At the DFT-r2SCAN level, Cu₃Sr₂Li₈N₅ (Cmmm) shows a density of 3.47 g/cm³ and a cohesive energy of 3.33 eV/atom.